crystal, case, theory, remark, (+1/0) charge transition level above the a-Al2O3 VBM [eV]
Si_Al defect near the interface between amorphous Al2O3 and the amorphous SiO2 beneath it, "within a-Al2O3, 4.9 Å beyond interface 2, first shell of 5 O", TASK, one site in one model; a metastable level in HSE06; includes a wider rearrangement of the stack; the same calculation in HSE06 missed its lab check, 4.61